Simulation summary

The band of the bend of CH bonded to two C (mixed with the rock of CH3 bonded to O; the 2nd highest in wavenumber of 7 such; 2 modes per cell) at the reacting site after the step O-H* + SiPh(OMe)3 → O-SiPh(OMe)2* + MeOH on α-cristobalite SiO2(101) with 4.9 single silanols per nm² (1.6 nm² cell) was studied in GGA-PBEsol (remark: not checked against measurements; the product may have lower forms; rough, from few k-points), where its infrared intensity per cell, sum of the two in-plane polarizations equals 46 km/mol. Within r2SCAN+rVV10, the band of the twist of CH2 bonded to C and N (the higher in wavenumber of 2 such; 2 modes per cell) at the reacting site after the step O-H* + Hf(NEtMe)4 → O-Hf(NEtMe)3* + HNEtMe on (OH + H)/Si(100)-(2×1) with one pair on every dimer and all pairs oriented alike along the row (supercell cross-section 1.2 nm²) (remark: not checked against measurements; this method's intensities are noisy on Si and Ge, and weak ones by twofold or more; the product may have lower forms) is found to have an I<sub>IR</sub> per cell (E ⊥ surface) of 7.6 km/mol.